- ordered Hf₀.₂₅Ti₀.₇₅Si (Pmn2₁), (001) in-plane biaxial strain of -0.5%: PET-MAD-S 1.6 (machine-learned potential) average volume per atom 15.2 Å³/atom